Calculated properties

Within HSEsol, In$_{2}$Mg$_{5}$Sr (space group No. 71) is found to have a theoretical E$_{g}$ of 0.00 eV.
Within HSE06, the (110) surface of TaRuFeAl (space group F-43m) (8.5 Å film) is found to have a theoretical E$_{g}$ of 0.00 eV.
Within HSE06, a (110) film of Sr2V2O7 (about 12 Å thick (on the ordered crystal's own axes), with S for the outermost O) is found to have a theoretical E$_{g}$ of 3.55 eV.
Within HSE03, the (100) ordered Mg$_{0.2}$Cd$_{0.8}$O surface (space group No. 82) (3.9 Å thin film) is found to have a theoretical E$_{g}$ of 1.73 eV.